DFT results

- GeH$_{4}$(ads) on clean Ta(110), coverage 0.81 per nm², reacted: split into GeH (on Ta) and 3 × H (on Ta), 3 Ge-H bonds opened: rev-vdW-DF2 shortest bond from adsorbate Ge to surface Ta 2.58 Å